With r²SCAN, we obtain for a Zn atom (bonded to 4 O; 3.08 Å from the defect) at interstitial H (charge +1; as a hydroxyl; nearest metals Zn at 2.6 Å, In at 2.6 Å, In at 2.7 Å, Zn at 2.9 Å and Zn at 3.1 Å) in amorphous InGaZnO4 of low density (5.24 g/cm³) (remark: not checked against measurements; a learned potential made the glass; without the cell's charged background, about 0.2 eV higher per unit of positive charge; with the core hole its sign may differ) an initial-state Zn 1s core-level binding energy shift relative to the Zn average in the defect-free film of -0.34 eV and an initial-state zinc 1s core-electron binding energy minus that of the same atom without the defect of 0.10 eV.